Computed values

* C2/m NbAs2(001) grown on Fm-3m GeTe(110): r2SCAN+rVV10 (remark: this method failed a lab check: work of separation) work of separation (WoS) 1.84 J/m^2
* Fm-3m Co2FeAl(110) grown on Pm-3m MgPd(110): r2SCAN+rVV10 work of separation (WoS) 3.10 J/m^2, minimum atom–atom distance between film and substrate 2.54 Å, junction contact potential 0.686 eV
* Pnma MoO3(100) grown on P4mm BaTiO3(110): r2SCAN+rVV10 work of separation (WoS) 0.325 J/m^2, minimum atom–atom distance between film and substrate 2.80 Å, interface dipole potential 0.316 eV
* bilayer of SbS2: r2SCAN+rVV10 (remark: this method failed a lab check: work of separation) reversible work of separation per unit interface area 0.321 J/m^2
* Im-3m Li(100) on P63/mmc V2GaC(0001): r2SCAN+rVV10 work of separation (WoS) 2.16 J/m^2, minimum atom–atom distance between film and substrate 2.54 Å, junction contact potential -1.30 eV
* P63/mmc MoS2(0001) grown on Pnnm FeSe2(001): r2SCAN+rVV10 work of separation (WoS) 0.335 J/m^2, minimum atom–atom distance between film and substrate 3.17 Å, interface dipole potential 0.149 eV
* Fm-3m Th(100) grown on P63/mmc Na3As(0001): r2SCAN+rVV10 (remark: this method failed a lab check: work of separation) work of separation (WoS) 0.589 J/m^2
* Fm-3m NbN(100) on Pnma NdScO3(100): r2SCAN+rVV10 (remark: this method failed a lab check: work of separation) work of separation (WoS) 2.08 J/m^2
* P42/nmc Zn3P2(001) grown on P63/mmc YSF(10-10), lattice match 2: r2SCAN+rVV10 work of separation (WoS) 0.397 J/m^2, minimum atom–atom distance between film and substrate 2.35 Å, interface dipole potential -1.29 eV
* Pm-3m Mg3NF3(100) grown on Fd-3m Ge(110), lattice match 2: r2SCAN+rVV10 work of separation (WoS) 0.444 J/m^2, minimum atom–atom distance between film and substrate 2.08 Å, interface dipole potential -1.79 eV
* P63/mmc MnAs(10-10) on Fm-3m YSe(100): r2SCAN+rVV10 work of separation (WoS) 1.31 J/m^2, minimum atom–atom distance between film and substrate 2.81 Å, junction contact potential 2.18 eV
* P-3m1 Ho2O2Se(0001) grown on R-3c AlF3(0001), lattice match 2: r2SCAN+rVV10 work of separation (WoS) 0.654 J/m^2, minimum atom–atom distance between film and substrate 1.78 Å, interface dipole potential -1.47 eV